Computed values

Compound; Space group; System; Theory; Calculated band gap [eV]; experiment
zincblende CdTe; F-43m; -0.5% (110) biaxial strain; DFT-LDA; 0.49; unstrained CdTe (F-43m): band gap = 1.56 eV (0 K)